Computed values

When the (11-20) surface of BaSr2Ca4 [P3m1] (film thickness 10.0 Å) is calculated with DFT (r2SCAN), the work function is 2.6 eV.